First-principles data

Crystal, Symmetry, Case, Theory, Remark, Result
Mn₂AlO₆, P3̄1m, -, DFT-r2SCAN, -, magnetic moment per atom 0.56 μB/atom
MgZrPtAg, F4̄3m, "(110) surface, 4.6 Å thick film", r2SCAN+SOC, doubtful: it includes the strain energy of another functional's geometry, surface energy 1.32 J m⁻²
Cd7S2Te5, R3m, "neutral Cd vacancy (site 3 of 7), 42-atom cell", r2SCAN+D3(BJ)-ATM, doubtful, net spin magnetization integrated over the cell 0.232 Bohr magnetons; largest local spin magnetic moment μ_spin 0.091 Bohr magnetons
Ti₂Al, I4/mmm, "Zn incorporated on the Al sublattice, site fraction 1/9", r2SCAN+SOC, -, electronic density of states near the Fermi level (within about 0.4 eV) 0.736 states/eV per atom
Hf5Zr2N2, C2/m, "(010) surface, 8.8 Å film", MS-PBEl, -, electronic density of states near the Fermi level (within about 0.2 eV) 0.815 states/eV per atom
Cd4HgS4Te, Cm, "(010) surface, 8.4 Å film", PET-MAD-S 1.6 (machine-learned potential), -, surface energy 0.35 J m⁻²
NbS₂Br₂, -, "Te incorporated on the Br sublattice in a sheet, site fraction 1/12", DFT-r2SCAN, -, net spin magnetization integrated over the cell 1 Bohr magnetons; largest local spin magnetic moment μ_spin 0.508 Bohr magnetons
IrSn, P3̄m1, "Sb incorporated on the Ir sublattice, site fraction 1/18", r2SCAN+SOC, doubtful: it includes the strain energy of another functional's geometry, substitutional energy 1.55 eV
Zr2Ti2CrN5, I4/mmm, "(110) surface, 8.7 Å film", DFT-PBEsol, -, electronic density of states near the Fermi level (within about 0.2 eV) 0.395 states/eV per atom; spin polarization near E_F -4.92 %; largest local spin magnetic moment μ_spin 2.822 Bohr magnetons
ZrW₂O₈ (zirconium tungstate), -, "As incorporated on the O sublattice (1-fold site) in a sheet, site fraction 1/24", DFT-HSE06, -, computed largest energy gap near the Fermi level 1.335 eV; computed energy gap between occupied and unoccupied states 1.335 eV; net spin magnetization integrated over the cell 1 Bohr magnetons; largest local spin magnetic moment μ_spin 0.397 Bohr magnetons
HfPt7, C2/m, "neutral Hf vacancy, 32-atom cell, Pt-rich", DFT-PBEsol, -, defect formation energy 0.69 eV
Mg₂AlTaN₄, Pmn2₁, "Se incorporated on the N sublattice (site 3 of 3), site fraction 1/16", DFT-HSE06, -, computed largest energy gap near the Fermi level 3.991 eV; computed energy gap between occupied and unoccupied states 0.000 eV